{"compound": "double perovskite Ba2CdWO6", "space_group": "No. 225", "method": "r2SCANh", "net magnetization [μB/atom]": 0.00}